compound  symmetry  theory  result
tetragonal PdB2O4  I-42d, tetragonal  r2SCAN  hole mass (in the ab plane) 4.5 m_e; hole mass (along c) 4.2 m_e
rhombohedral NiIr2Pd  R-3m, rhombohedral  HSE06  calculated band gap 0.00 eV